DFT results

optB86b-vdW run on Mo2S3Se (R3m), neutral Mo vacancy (site 1 of 4), 36-atom cell, from the pure elements (remark: doubtful: it includes the strain energy of another functional's geometry) finished: formation enthalpy = 6.21 eV
MACE-MPA-0 (machine-learned potential) run on CuInTe2 (Pmn21), neutral Cu-on-Te antisite (next to 3 Cu and 1 In), 32-atom cell, from the pure elements (remark: doubtful: a label or description may not fit the structure that was computed) finished: formation enthalpy = 1.76 eV
GGA-PBEsol run on Sr2Bi2O5 (P21/c), neutral vacant oxygen site (site 2 of 3), pure-element reservoirs, 36-atom supercell finished: formation enthalpy = 3.41 eV
PET-OMAD-S (machine-learned potential) run on CaIr4Zn8 (I4/mmm), neutral calcium on the iridium site, pure-element reservoirs, 26-atom supercell finished: formation enthalpy = 1.49 eV
GGA-PBEsol run on BaMnP2O7 (P-1), neutral phosphorus on the manganese site, pure-element reservoirs, 44-atom supercell finished: formation enthalpy = 3.01 eV
r²SCAN run on FeB2O4 (C2/c), neutral vacant oxygen site (3-fold site), pure-element reservoirs, 28-atom supercell (remark: not the ground state) finished: formation enthalpy = 6.71 eV
revTPSS run on ZnN2O6 (Pa-3), neutral vacant oxygen site, pure-element reservoirs, 36-atom supercell (remark: doubtful: it includes the strain energy of another functional's geometry) finished: formation enthalpy = 0.98 eV
DFT-LDA run on arsenic monosulfide (C2/m), neutral sulfur on the arsenic site, 36-atom supercell, As-rich conditions (remark: doubtful: it includes the strain energy of another functional's geometry) finished: formation enthalpy = 0.89 eV
MACE-MPA-0 (machine-learned potential) run on Mn2FeAs (F-43m), neutral vacant manganese site (next to 4 As and 4 Mn), pure-element reservoirs, 32-atom supercell finished: formation enthalpy = -0.23 eV
GGA-PBEsol run on tin sesquisulfide, neutral vacant sulfur site (4-fold site) in a sheet, 30-atom supercell, S-rich conditions finished: formation enthalpy = 1.67 eV
GGA-PBEsol run on CoNiCu (P4mm), neutral copper on the cobalt site (next to 4 Co, 4 Cu and 4 Ni), pure-element reservoirs, 54-atom supercell finished: formation enthalpy = 0.07 eV
r²SCAN run on Zn6S3SeTe2 (Cm), neutral vacant zinc site (site 3 of 6), pure-element reservoirs, 24-atom supercell finished: formation enthalpy = 3.21 eV